[r2SCAN ΔSCF] amorphous oxide of Ga and Zn in the atomic ratio 2:1, nearest metal to an H on metal at interstitial H (charge -1) (remark: not checked against measurements; a learned potential made the glass; some sites include a lasting rearrangement of the glass; most sites probably have a lower form): 1σ width of the Ga 2p core-level shift (CLS) distribution for the 24 sites where that species is Ga = 0.35 eV, 1σ width of the Zn 2p core-level shift (CLS) distribution for the 8 sites where that species is Zn = 0.37 eV
[transition-state theory with Eckart tunneling on r2SCAN-D4//ωB97X-D3(BJ)] SiBr4 + SiH2Cl2 → SiHBr3 + SiHBrCl2 (gas-phase ligand exchange) (remark: not checked against measurements): common logarithm of the high-pressure limiting rate coefficient in cm³ molecule⁻¹ s⁻¹ at 100 °C = -38.5, common logarithm of the high-pressure limiting rate coefficient in cm³ molecule⁻¹ s⁻¹ at 200 °C = -33.5, common logarithm of the high-pressure limiting rate coefficient in cm³ molecule⁻¹ s⁻¹ at 300 °C = -30.2, common logarithm of the high-pressure limiting rate coefficient in cm³ molecule⁻¹ s⁻¹ at 400 °C = -27.9
[HISS] P on In's site near the interface of Al2O3 on In-terminated InP(001), 8.6 Å into the InP from interface 2, the lower cation-terminated (001) face of InP against Al2O3, at a site bonded to 4 P (remark: one site in one model; the same calculation in HSE06 missed its lab check): Hubbard U of the defect level, U_eff, with q = 0 as the middle charge state = 0.72 eV
[LAK on r2SCAN geometries] amorphous indium gallium zinc oxide with an atomic ratio of In:Ga:Zn = 2:1:3, Zn atom (bonded to 4 O; 3.78 Å from the defect) at an O vacancy (charge +2; the missing O was bonded to 1 In, 1 Ga and 2 Zn; nearest metals Zn at 2.1 Å, Zn at 2.3 Å, In at 2.4 Å, Ga at 2.4 Å and Zn at 3.3 Å) (remark: such values missed their lab check; a learned potential made the glass): C_Q(⁶⁷Zn) = 24.0 MHz
[HSE06 hybrid DFT] Hf0.5Zr0.5O2 in the polar orthorhombic (Pca2₁) phase with anion-site C (3.12%) and compensating vacancies on 3.12% of the O sites, σ = 0, single SQS configuration, Hf16Zr16C2O60 (remark: not checked against measurements): calculated energy band gap (counting any defect levels) = 3.40 eV
[rev-vdW-DF2//r2SCAN+rVV10] SiH2(NHtBu)2 adsorbed on Ge(100)-(2×1), with one OH and one H on each dimer, and every OH on the same side of the row, coverage 0.39 per nm², reacted: split into SiC8H22N2O (with OH from the surface, unbound) and H (on Ge), 1 Si-H bond opened (remark: not checked against measurements; other products may be lower): E_ads for reactive adsorption from the gas phase (negative if exothermic) = -1.41 eV
[transition-state theory on RPBE with r2SCAN+rVV10's prefactor] single Au atom adsorbed on the Ta(110) surface at a biaxial tensile strain of 1.5% (remark: not checked against measurements): surface-diffusion hop rate per path, lowest-barrier direction, 25 °C = 1.5e+06 s⁻¹, surface-diffusion hop rate per path, lowest-barrier direction, 100 °C = 2.1e+07 s⁻¹, surface-diffusion hop rate per path, lowest-barrier direction, 250 °C = 4.2e+08 s⁻¹, surface-diffusion hop rate per path, lowest-barrier direction, 400 °C = 2.2e+09 s⁻¹
[harmonic transition-state theory on RPBE//rev-vdW-DF2] reaction CoCl2* + Al* → AlCl* + CoCl* on Al/Co-terminated CoAl(110) precovered with 14.3 Al per nm², supercell area of 0.91 nm² (remark: an adsorbed state may be short-lived; it may split as it lands; the barrier may be too low, as DFT didn't follow the whole path; DFT didn't follow the whole path; may be too fast, as any rise to the separated fragments isn't counted): log₁₀(k1/s⁻¹), forward step, per site with θ = 1 for each adsorbed reactant, T = 200 °C = 11.6, log₁₀(k1/s⁻¹), forward step, per site with θ = 1 for each adsorbed reactant, T = 300 °C = 11.8, log₁₀(k1/s⁻¹), forward step, per site with θ = 1 for each adsorbed reactant, T = 400 °C = 12.0
[ωB97M-V/SMD//B3LYP-D4] the first intermediate in the aqueous cleavage of the Si-Si bond of SiH2(OH)-Si(SiH3)2GeH3 (a cluster model of SiGe) by HF2⁻, 3 further explicit waters, etchant at 1 mol/L, associative path; at this point: adduct: bond order (Wiberg) of the new Si–F linkage = 0.35
[harmonic transition-state theory on r2SCAN+rVV10//rev-vdW-DF2] reaction Mo((CH3)3CN)2(N(CH3)2)2* → Mo(CH3C(CH2)(CH3)N)((CH3)3CN)(N(CH3)2)2* + H* on Si-terminated tetragonal MoSi2(112) precovered with 2.4 N(CH3)2 per nm², supercell area of 1.65 nm² (remark: the same calculation in rev-vdW-DF2 missed its lab check on clean surfaces' barriers; the layer rearranges into a higher form than its reference, and a lower one may exist; may be too fast, as any rise to the separated fragments isn't counted): 200 °C forward rate constant, log10(k/s⁻¹) = -5.9, 300 °C forward rate constant, log10(k/s⁻¹) = -2.8, 400 °C forward rate constant, log10(k/s⁻¹) = -0.6, log10(reaction probability per collision from the gas) at 300 °C, site blocking by the layer ignored = -4.1
[rev-vdW-DF2 with HSE06 band edges] galena (lead sulfide) (Fm-3m), H at an interstitial site (H_i), using elemental reference phases for the atomic chemical potentials (remark: not checked against measurements): formation energy for EF in the middle of the band gap = 0.97 eV, ground-state defect charge for EF − EV = Eg/2 = 1 e
[LAK with a full core hole on r2SCAN geometries] amorphous indium gallium zinc oxide with an atomic ratio of In:Ga:Zn = 3:1:2, O atom (neighbours Zn at 1.95 Å (which has 4 O), In at 2.06 Å (6 O), In at 2.08 Å (5 O)), sample 7, generated by quenching, no defect introduced, smeared by 1 eV, energy axis anchored to the peak position measured for ZnO (remark: not checked against measurements; a learned potential made the glass): absolute height of the 1st of 4 peaks in the oxygen K-edge absorption spectrum = 0.84 Mb, absolute height of the 2nd of 4 peaks in the oxygen K-edge absorption spectrum = 0.67 Mb, O K-edge XAS peak height (absolute cross section, 3rd of 4 peaks) = 0.58 Mb, O K-edge absorption cross section at the 4th of 4 peaks = 0.42 Mb
[DFT (PBEsol)] orthorhombic titanium disilicide (Cmcm), random distribution of interstitial oxygen, 6.1 per 100 lattice sites, begun on the site that a later DFT search found: typical nearest-neighbor distance d(O–O) = 3.66 Å, typical shortest O–Ti distance for each O atom = 2.09 Å, typical shortest O–Si distance for each O atom = 1.72 Å, typical nearest-neighbor distance d(Ti–Ti) = 3.25 Å, typical shortest Ti–Si distance for each Ti atom = 2.54 Å, typical nearest-neighbor distance d(Si–Si) = 2.41 Å
[RPBE//rev-vdW-DF2] elementary step Ru(acac)3* → Ru(acac)2* + acac* on Ru(10-15) with 5.9 CO nm⁻² preadsorbed, 1.69 nm² cell, acac: acetylacetonate (remark: the reactant is unbound in this method, so this means little): barrier height from the adsorbed reactant to the transition state = 0.18 eV
[HSE06 on r2SCAN geometries] InAlP2 (P-4m2) with 3.12% of the P sites occupied by S (6.8×10²⁰ cm⁻³), non-SOC calculation, ordered alloy host at its undoped r2SCAN lattice constants, periodic neutral impurity array (remark: not checked against measurements): dopant-induced VB edge shift (host-core reference) = -0.059 eV, valence-band-edge spectral weight after doping = 98 %, sulfur character of the valence band edge = 1.1 %, doping-induced conduction band edge shift (aligned at the host cores) = -0.072 eV, spectral weight retained by the conduction band edge = 92 %, S share of the CB edge = 2.9 %
[r2SCAN+rVV10] β-Ga2O3 (010) surface without adsorbates, surface Ga atom (bonded to 3 O, and to N of the adsorbate; 0.2 Å below the adsorbate-free surface's top heavy atom; one of 3 alike) beside intact adsorbed HfCp(NMe2)3, θ = 0.73 nm⁻² (remark: the surface is metastable, as it has a lower form; partly dissociated, with a bond stretched by over 18%; a bond of the surface opens): minimum Ga–O bond length = 1.79 Å, longest Ga–O bond = 1.94 Å, Ga–N bond length to the adsorbate = 1.98 Å
[r2SCAN meta-GGA] rearranged form of bare monoclinic HfO2(001), then modified (O replaced by 2 F: 5.7 per nm²), recoil ejection of HfF4 from the surface, kick along the outward normal to the group HfF4 as a whole with ligands that it shared with its neighbours, which has 3 Hf-O and 3 F-Hf bonds to the surface and whose Hf lies 1.69 Å below the highest atom, 1.06 nm² cell at 0 K: average QTAIM charge of the O atoms directly bonded to it before the impulse = -1.33 e
[a collision-limit estimate on ωB97M-V//PBE0-D3(BJ)] gas-phase reaction Ga(OAc)3 → Ga(OAc)2 + OAc (remark: not checked against measurements): log10 of the upper limit to the high-pressure-limit rate constant (s⁻¹) at 200 °C = -29.3, log10 of the upper limit to the high-pressure-limit rate constant (s⁻¹) at 300 °C = -20.6, log10 of the upper limit to the high-pressure-limit rate constant (s⁻¹) at 400 °C = -14.4
[r2SCAN + T-matrix and Boltzmann transport] 3C-silicon carbide, Re-on-Si substitution (Re_Si), charge state +1, 2 unpaired electrons, free-carrier scattering neglected, defect concentration 1 × 10²⁰ cm⁻³ (remark: this method missed its lab check on dopants that give free carriers; the defect's scattering is probably a little low; leaves out scattering by the defect's spin or reorientation): mean inverse phonon lifetime at 2 THz from defect-induced force-constant changes alone = 0.067 ns⁻¹, mean inverse phonon lifetime at 3 THz from defect-induced force-constant changes alone = 0.36 ns⁻¹, mean inverse phonon lifetime at 4 THz from defect-induced force-constant changes alone = 1.2 ns⁻¹, mean inverse phonon lifetime at 6 THz from defect-induced force-constant changes alone = 8.3 ns⁻¹, mean inverse phonon lifetime at 8 THz from defect-induced force-constant changes alone = 70 ns⁻¹, mean inverse phonon lifetime at 12 THz from defect-induced force-constant changes alone = 40 ns⁻¹
[rev-vdW-DF2] SiO2(101) (α-cristobalite, 4.9 single silanols/nm²), band of the Si-O stretch of O bonded to Si and Sn (mixed with the Sn-O stretch of O bonded to Si and Sn; one mode per cell) at the reacting site before the step Sn-O-H* + HfCl4 → Sn-O-HfCl3* + HCl (earlier: SnCl4 binds at O-H and loses Cl as HCl, then H2O replaces the grafted group's Cl with OH, releasing HCl (three times)), 1.6 nm² surface cell (remark: such values missed their lab check in r2SCAN+rVV10): harmonic frequency ω = 1012 cm⁻¹
[r2SCAN with a full core hole] amorphous indium gallium zinc oxide with an atomic ratio of In:Ga:Zn = 2:1:2, O atom (neighbours Zn at 1.95 Å (which has 4 O), Ga at 2.15 Å (5 O), In at 2.18 Å (6 O), In at 2.24 Å (6 O); 3.5 Å from the defect) at an O vacancy (charge 0; the missing O was bonded to 2 Ga and 1 Zn; nearest metals Ga at 1.3 Å, Zn at 1.9 Å, Ga at 2.7 Å, Zn at 2.8 Å and In at 3.4 Å), spectral broadening 1 eV, measured ZnO peak used as the energy calibration standard (remark: such values missed their lab check; a learned potential made the glass; includes a lasting rearrangement of the glass): O K-edge XANES onset energy at σ = 0.25 Mb = 531.77 eV, normalized first moment of the O K-edge XAS spectrum over 528–548 eV = 538.19 eV, E_peak (O K-edge XAS, peak 1 of 3) = 533.6 eV, absorption peak position E_peak at the O K edge (peak 2 of 3) = 538.0 eV, O K-edge absorption peak energy (3rd of 3 peaks) = 540.9 eV
[PBEsol on rescaled r2SCAN geometries (VASP)] cubic aluminum nitride (F-43m), Si_N at the (111) intrinsic stacking fault, charge state -1, relative to its bulk site on the lower-energy side of the polar fault (remark: not checked against measurements; uncertain by about 0.02 eV from the potential step across the fault): site energy at 0.3 Å from the fault center toward the anion face (hexagonal stacking) = 0.514 eV, site energy ΔE in a hexagonal (h) stacking environment, 2.2 Å from the centre of the planar defect towards the cation-terminated face = 0.624 eV, relative defect energy ΔE at a cubic (k) site 2.8 Å from the fault mid-plane towards the anion-polar face = 0.098 eV
[PBEsol ΔSCF on r2SCAN+rVV10 geometries] hydroxylated wurtzite ZnO(10-10), with 3.0 terminal OH, 3.0 bridging OH and 3.0 H2O per nm², Cl atom (in BCl2; bonded to B; accepting an H bond from O; one of 2 alike) of the adsorbed product of the step O-H* + BCl3 → O-BCl2* + HCl, coverage 0.75 per nm² (remark: not checked against measurements; the product may have lower forms): Cl 2p3/2 binding energy shift relative to Cl bonded to B in gas-phase BCl3 = -3.21 eV
[rev-vdW-DF2 on r2SCAN+rVV10 geometries] amorphous Al3O3N network, one N2 molecule, min.-energy site, 1 cell, d(center–nearest atom) = 2.11 Å in pristine glass, min. contact d(N···Al) = 2.33 Å (remark: not checked against measurements; a learned potential made the glass; for the intact gas, which may also react with the glass): solution energy (relative to the free gas, negative if bound) = 2.37 eV
[r2SCAN+rVV10] rock salt AlN with Mg on 12.5% of the cation sites and Hf on 12.5% of the cation sites, stress-free, one quasi-random Al36Mg6Hf6N48 cell (remark: this method missed its lab check): energy above the wurtzite phase = 140.0 meV per formula unit
[r2SCAN+rVV10] bilayer of H-MoSTe (S-Mo-Te from the bottom) in AbA BaB stacking, site letters run upward through the stack, cations lowercase and anions uppercase (remark: not checked against measurements; rough, as the gap is nearly or fully closed): potential step ΔV (upper minus lower vacuum) = 2605.0 mV, areal density of electrons transferred from the bottom to the top layer = 11.90 ×10¹² cm⁻²
[binary-encounter-Bethe (BEB) theory on G0W0 levels//ωB97X-D3(BJ)] gaseous Y(SMe)3, name: tris(methanethiolato)yttrium (remark: not checked against measurements): maximum of the total ionization cross section σ_ion(E) for electron collisions = 27.2 Å², peak position of the electron-impact ionization cross section = 62 eV
[binary-encounter-Bethe (BEB) theory on G0W0 levels//ωB97X-D3(BJ)] gaseous AlBr3(NCMe), name: (acetonitrile)tribromoaluminium (remark: not checked against measurements): 70 eV total electron ionisation (EI) cross-section = 22.4 Å², 100 eV total electron ionisation (EI) cross-section = 21.0 Å², 200 eV total electron ionisation (EI) cross-section = 15.8 Å², 500 eV total electron ionisation (EI) cross-section = 8.90 Å², 1000 eV total electron ionisation (EI) cross-section = 5.31 Å²
[PBEsol on r2SCAN+rVV10 geometries] RuAl/Hf0.5Zr0.5O2/RuAl capacitor (polar Pca2_1 (001) film, (110) electrodes, short-circuited), 8 cation planes thick, ordered alloy, CsCl-type RuAl strained to fit the film, abrupt single-domain model, polarization counted from cubic fluorite, with 1/2 O removed and 1/2 F added for each outermost cation at its top interface (remark: not checked against measurements; such voltages were far off in lab checks, mostly with the wrong sign): top-minus-bottom electron barrier asymmetry at D = 0, expressed as a voltage = 0.17 V
[HSE06 hybrid DFT] O vacancy in the interfacial region between Al2O3 and the As-terminated In0.5Ga0.5As(001) substrate, 1.8 Å into amorphous Al2O3 from interface 1, the upper As-terminated In0.5Ga0.5As(001) face against Al2O3 (remark: one site in one model; shallow levels aren't counted): charge state stable throughout the band gap of In0.5Ga0.5As = 0.00 e
[r2SCAN+rVV10] otherwise H-passivated Si(001)-(2 × 1) surface, reaction GeCl3* + H* → GeCl2* + HCl(g) (elimination from an adsorbed fragment; the group's Cl leaves with the other site's H) at the two atoms of one dimer (Si-GeCl3 and Si-H), cell area 2.36 nm² (remark: the path's product lies well above the lowest): zero-point correction to ΔE_rxn to the separated products = -0.09 eV
[r2SCAN+rVV10] ZrCl4 adsorbed on fluorinated α-Al2O3(0001), with 5.1 terminal F and 5.1 bridging F per nm², coverage 0.73 per nm², intact: shortest adsorbate–surface Cl–Al distance = 2.22 Å, shortest adsorbate–surface Zr–F distance = 2.15 Å, largest Δd(Zr-Cl) on adsorption = 0.357 Å